First-principles data

Calculations on cubic KF(100)/HfO$_{2}$(100) (Pca2$_{1}$) with r2SCAN+rVV10 yield a work per unit area to separate the interface into two free surfaces of 0.882 J/m2, a shortest distance across the interface of 2.18 angstrom and an interfacial dipole of -2.97 eV.